[r2SCAN] CoScBC in P4/nmm: minimum boron–carbon bond distance d_min = 1.47 Å, minimum cobalt–boron bond distance d_min = 2.12 Å, minimum scandium–carbon bond distance d_min = 2.23 Å